matlockite-type PbFI | PET-OMAD-S (machine-learned potential) (remark: without LO-TO splitting) | highest optical phonon frequency at Γ: 253 cm^-1
trigonal ordered AlAs$_{0.75}$Sb$_{0.25}$ (space group P3m1) | GFN1-xTB (tight binding) (remark: without LO-TO splitting) | highest optical phonon frequency at Γ: 403 cm^-1